formula  space group  system  method  remark  surface formation energy [J m⁻²]
Ce2Pd2Pb (100)  No. 127  11.7 Å film  WC  doubtful: it includes the strain energy of another functional's geometry  1.4
dicopper tin trisulfide (010)  No. 44  5.7 Å film  DFT (PBEsol)  -  0.4
LaBrI2 (001)  No. 11  7.5 Å film  DFT (PBEsol)  -  0.1
NbMo3 (110)  No. 225  11.2 Å film  HSE12s  doubtful: it includes the strain energy of another functional's geometry  3.2
KTlO2 (11-20)  No. 166  5.2 Å film  mBEEF  doubtful: it includes the strain energy of another functional's geometry  0.5
PdZn5 (010)  No. 65  5.8 Å film  r2SCAN meta-GGA  -  1.2
ordered Ga0.4Al0.6As0.6Sb0.4 (100)  No. 44  8.3 Å film  PET-OMat-S (machine-learned potential)  -  0.6
KPbF2Br (100)  No. 63  8.9 Å film  r²SCAN+SOC  doubtful: it includes the strain energy of another functional's geometry  0.3
L21 TiMn2Al (110)  -  8.3 Å film  DFT (PBEsol)  doubtful  2.5
Mn5Ga6 (001)  No. 71  17.7 Å film  DFT (PBEsol)  -  1.6
Hf2TiC2  C2/m  (001) surface, 11.7 Å film  HSE06 hybrid DFT  doubtful: it includes the strain energy of another functional's geometry  2.2
Sc5In2Al (100)  No. 139  11.1 Å film  MACE-MPA-0 (machine-learned potential)  -  1.1
HgP2 (100)  No. 33  14.7 Å film  GAM  doubtful: it includes the strain energy of another functional's geometry  0.3
BaCdOPo (11-20)  No. 186  11.1 Å film  MS0  doubtful: it includes the strain energy of another functional's geometry  0.3
Sc2SnO2 (100)  No. 139  7.1 Å film  DFT-LDA  -  1.0
Rh5NiIn6 (001)  No. 10  13.7 Å film  vdW-DF3-opt1  doubtful: it includes the strain energy of another functional's geometry  1.3
TaSi2C3 (110)  No. 36  14.7 Å film  r²SCAN+SOC  -  2.5
TaNb2Mo3 (010)  No. 35  11.4 Å film  r2SCAN meta-GGA  -  2.7
Cs2K2OsO4 (010)  No. 12  6.4 Å film  DFT (PBEsol)  -  0.4
YCu4Zn2  I4/mmm  (101) surface, 7.8 Å film  HSE06 hybrid DFT  doubtful: it includes the strain energy of another functional's geometry  1.4
CsAgS3 (010)  No. 15  12.9 Å film  SCAN+rVV10  doubtful: it includes the strain energy of another functional's geometry  0.3
Cu4Al  P-3m1  (0001) surface, 20.3 Å film  MACE-MPA-0 (machine-learned potential)  -  1.4
CaHgI2 (11-20)  No. 166  6.6 Å film  WC  -  0.3
Co2AgAl (11-20)  No. 187  4.0 Å film  r2SCAN meta-GGA  -  1.6
YAgOSe  R-3m  (11-20) surface, 7.9 Å film  DFT-LDA  doubtful: it includes the strain energy of another functional's geometry  0.8
La3Au2Si4 (010)  No. 12  4.2 Å film  BEEF-vdW  doubtful: it includes the strain energy of another functional's geometry  1.1
HfPdIn (10-10)  No. 189  13.1 Å film  r2SCAN meta-GGA  -  1.8
TiIrCoAl  P4mm  (110) surface, 10.6 Å film  SG4  doubtful: it includes the strain energy of another functional's geometry  2.0
Fe2HfF8 (110)  No. 121  3.5 Å film  r²SCAN+rVV10  doubtful: the cell isn't fully relaxed  1.0
YZn2Ge2  Cmcm  (001) surface, 6.0 Å film  mBEEF  doubtful: it includes the strain energy of another functional's geometry  1.1
La4Pd2Sn5 (110)  No. 12  4.3 Å film  HSE06 hybrid DFT  doubtful: it includes the strain energy of another functional's geometry  1.1
Ag3Cu  P4/nmm  (100) surface, 4.3 Å film  HSE06 hybrid DFT  doubtful: it includes the strain energy of another functional's geometry  1.0